Computed values

Within ωB97M-V/SMD//B3LYP-D4 with no outer waters, the aqueous conversion of [Zn(NO3)(OH)(H2O)3] (distorted octahedral, singlet, ligand bound by 2 O) to [Zn(NO3)(OH)(H2O)2] (tetrahedral, singlet, ligand bound by 1 O) (balanced by liquid water; ligand, in any protonation state: nitrate) (remark: not checked against measurements) is found to have a standard Gibbs free energy change at 25 °C of -4.6 kJ mol⁻¹.

Within rev-vdW-DF2, B adsorbed on the Al-terminated γ-TiAl(110) surface is found to have a closest B(ads)–Al(surf) contact of 2.12 Å and a closest B(ads)–Ti(surf) contact of 2.13 Å.

Within HSE06 ΔSCF on r²SCAN+rVV10 geometries, an F atom (bonded to 2 Al of the surface) of reacted NF3 (split into NO (with O from the slab, with no bond to the surface) and 3 × F (on Al)) on amorphous Al2O3 with 7.2 F per nm² (coverage 0.90 per nm²) (remark: its lab check passed, but had no case like this; one small patch, and a learned potential made the glass; the surface is metastable, as it has a lower form; other products may be lower) is found to have a F 1s BE (vs. E_vac of the adsorbate-free surface, one-point calibration to experiment) of 693.27 eV.

Within harmonic transition-state theory on rev-vdW-DF2, CH₃NH(a) → CH₂NH(a) + H(a) on the Ni(111) facet (remark: this method missed its lab check on barriers) is found to have a base-10 logarithm of the forward reaction rate constant in s⁻¹ at 200 °C of 6.9, a base-10 logarithm of the forward reaction rate constant in s⁻¹ at 300 °C of 8.0, a base-10 logarithm of the forward reaction rate constant in s⁻¹ at 400 °C of 8.7 and a log10 kb (s⁻¹ per site, unit coverages) at 300 °C of 7.6.

Within ωB97M-V//ωB97X-D3(BJ), gaseous VI3 (name: vanadium triiodide) (remark: not checked against measurements; unsure, as CCSD(T) disagrees) is found to have an adiabatic IE of 8.79 eV and an AEA of 3.66 eV.

An O atom (bonded to 1 In, 1 Ga and 2 Zn; 3.25 Å from the defect) at interstitial H (charge +1; as a hydroxyl; nearest metals Zn at 2.3 Å, Zn at 2.3 Å, In at 2.6 Å, In at 2.9 Å and In at 3.0 Å) in amorphous 3:1:2 indium-gallium-zinc oxide was studied in HSE06 on r²SCAN geometries (remark: such values missed their lab check; a learned potential made the glass), where its ¹⁷O quadrupolar coupling constant C_Q equals -3.00 MHz.

Within rev-vdW-DF2 on r²SCAN+rVV10 geometries, the reaction In-O + HF → In-F + H-O of one molecule with one In-O bond in non-crystalline In₂O₃ (at one 2.18 Å bond picked as typical, with the attacked In bonded to 6 O, and the leaving O to 4 In at angles of 102°, 104° and 128° to the bond) (remark: the same calculation in r2SCAN+rVV10 missed its lab check on reaction energies; a learned potential made the glass; other bonds change too; the search is unsure in glasses with a metal; the molecule falls apart with no barrier) is found to have a reaction energy ΔE referenced to the isolated molecule and the bare glass, negative if favorable of 0.26 eV.

An oxygen–beryllium divacancy (VO–VBe) in wurtzite beryllium oxide (P6₃mc, no. 186) (charge -2) was studied in r2SCAN meta-GGA (remark: such values missed their lab check), where its O 1s core-electron binding energy shift ΔCEBE referenced to defect-free bulk (initial-state model, mean of 3 atoms at a distance of 2.2 Å from the defect centre) equals -2.82 eV.

An O atom (bonded to 2 In and 1 Ga; 2.30 Å from the defect) at an O vacancy (charge +2; the missing O was bonded to 2 In and 1 Ga; nearest metals In at 2.3 Å, Ga at 2.4 Å, In at 2.4 Å, In at 2.7 Å and Ga at 3.5 Å) in amorphous 2:1:1 indium-gallium-zinc oxide was studied in LAK on r²SCAN geometries (remark: such values missed their lab check; a learned potential made the glass; includes a lasting rearrangement of the glass), where its ¹⁷O quadrupolar coupling constant C_Q equals 4.57 MHz.

gaseous Rh(EtCp) (name: (ethylcyclopentadienyl)rhodium) was studied in ωB97M-V//ωB97X-D3(BJ), where its C 2p character of the vertically ionized orbital equals 51 %, its Rh 4d character of the vertically ionized orbital equals 44 % and its r_rms of the orbital vacated on vertical ionisation equals 1.9 Å.

cleavage of the Si(OH)–O bond in gas-phase SiO(OH) was studied in r²SCAN-D4//ωB97X-D3(BJ) (remark: not checked against measurements), where its BDE(0 K) equals 5.91 eV.

polar orthorhombic (Pca21) ZrO2 (stress-free, uniform polarization reversal through the tetragonal structure) was studied in DFT (PBEsol) (remark: the same calculation in r2SCAN+rVV10 missed its lab check; real films switch at far lower fields), where its ideal coercive field from the steepest point of the switching energy profile, forward equals 10.7 MV/cm and its intrinsic switching field from the maximum slope of the energy path, backward equals 10.8 MV/cm.

Within optB88-vdW//rev-vdW-DF2, CH3CHCH2 adsorbed on Al/Sc-terminated Al3Sc(111) (remark: the same calculation in rev-vdW-DF2 missed its lab check on binding energies) is found to have an adsorption free energy in the harmonic approximation at 200 °C and 10 Pa of 0.45 eV, an adsorption free energy in the harmonic approximation at 300 °C and 10 Pa of 0.72 eV and an adsorption free energy in the harmonic approximation at 400 °C and 10 Pa of 0.99 eV.

Within PBEsol + Boltzmann transport with a constant mean free path, RuAl₆ (Cmcm, no. 63) (r2SCAN structure, axes b < a < c) (remark: the same calculation in r2SCAN missed its lab check; so anisotropic that a polycrystal's value can lie far from the mean) is found to have an effective carrier density derived from the magnitude of the averaged Hall coefficient at 295 K of 2.37 ×10²² cm⁻³ and a Hall mobility at 295 K normalized to a 1 nm mean free path of 1.09 cm2/V·s.

Ag in place of one Al atom 2.8 Å below the Al-terminated RuAl(100) surface was studied in RPBE on rescaled rev-vdW-DF2 geometries (remark: the same calculation in rev-vdW-DF2 missed its lab check on pure metals), where its substitution energy E_sub (Ag on the Al site, elemental solid reference states) equals 3.12 eV and its segregation energy relative to the equivalent site 5.8 Å below the surface (negative if this site is favored) equals -0.32 eV.

gaseous InH2(OH) (name: dihydrido(hydroxo)indium) was studied in binary-encounter-Bethe (BEB) theory on Hartree-Fock orbitals with an ωB97M-V threshold (remark: not checked against measurements), where its kiz (Maxwellian, Te = 2 eV) equals 1.3e-16 m³/s, its kiz (Maxwellian, Te = 3 eV) equals 1.1e-15 m³/s, its kiz (Maxwellian, Te = 5 eV) equals 7.9e-15 m³/s and its kiz (Maxwellian, Te = 10 eV) equals 4.2e-14 m³/s.

MeSO3H adsorbed on bare Co(0001) (coverage 1.19 per nm², intact) was studied in vdW-DF2 (remark: at best metastable, as a reacted form is lower in r2SCAN+rVV10), where its shortest bond length between an O atom of the adsorbate and an Co atom of the surface equals 2.31 Å.

Within PBEsol on rescaled r²SCAN geometries (VASP), Tl_In at the (111) intrinsic stacking fault in indium antimonide (InSb) (F4̄3m, no. 216) (charge 0, relative to its site in the bulk) (remark: not checked against measurements) is found to have a relative energy of the site with local hexagonal stacking 0.5 Å from the fault midplane on the cation-face side of 0.004 eV and a site energy at 3.3 Å from the fault center toward the anion face (hexagonal stacking) of -0.003 eV.

The reaction O-H* + MoCl5 → O-MoCl4* + HCl at a full inhibitor layer of (dimethylamino)trimethylsilane (bound by SiMe3(NMe2) + H* → SiC3H9* + C2H7N; 2.0 per nm²), less one molecule per cell, on β-Si₃N₄(0001) with 6.0 OH/nm² and 6.0 NH/nm² (1.50 nm² cell) was studied in r²SCAN+rVV10 (remark: not checked against measurements; the slab has a lower form), where its final-state energy with products adsorbed, relative to reactants at infinite separation equals -0.85 eV and its overall energy change of reaction from isolated reactants to isolated products equals -0.63 eV.

A Co interstitial defect (Coᵢ) in In₃AlAs₄ (P4̄3m, no. 215) (an ordered alloy) was studied in r²SCAN+rVV10, where its nearest-neighbor Co-As distance (charge state +2) equals 2.51 Å and its nearest-neighbor Co-As distance (charge state +1) equals 2.43 Å.

The band of the Al-N stretch of NH2 bonded to Al and Hf (mixed with the motion of the slab's own bonds; one mode per cell) at the reacting site after the step N-H* + Hf(NMe2)4 → N-Hf(NMe2)3* + HNMe2 on AlN(10-10), with one NH2 on each top Al and one H on each top N (0.9 nm² cell) was studied in rev-vdW-DF2 (remark: the product may have lower forms), where its harmonic frequency ω equals 666 cm-1.

The removal of one surface atom as Ir(g) on initially bare Ir(111), after adsorbing 11.8 N per nm² (0.76 nm² cell) was studied in rev-vdW-DF2//r²SCAN+rVV10 (remark: not checked against measurements; an upper bound), where its lowest-energy removal cost among the sites examined, any ligands taken off the surface equals 8.65 eV.

Al–ligand bond cleavage on Al-terminated Al₃Ti(110) (Al(CH₃CH(CH₂)CH₃)I* → AlI* + CH₃CH(CH₂)CH₃*) was studied in rev-vdW-DF2, where its Al–C distance in the transition state, breaking bond equals 2.73 Å, its magnitude of the imaginary vibrational wavenumber at the saddle point, slab kept rigid equals 44 cm-1, its total net Bader charge of the adsorbed species in the TS geometry equals -0.94 e and its E_ZPE(TS) − E_ZPE(IS) equals -0.01 eV.

a wurtzite-phase Al₀.₆₇Sc₀.₃₃N(0001) layer between two aluminum (001) contacts held at the same potential (8 cation planes thick, ordered alloy with zigzag chains of the rarer cation, fcc Al strained to fit the film, abrupt single-domain model) was studied in TASK on r²SCAN+rVV10 geometries (remark: not checked against measurements; an electrode reconstructed), where its through-thickness electric field in the film (positive along P, negative against it) equals 4.6 MV/cm.